First-principles data

According to r2SCAN+rVV10, F_ad on free-standing ML 2H-WSe2 at 4% tensile biaxial strain (remark: not checked against measurements) has a binding energy of the free neutral atom to the sheet (positive if bound) of 1.58 eV.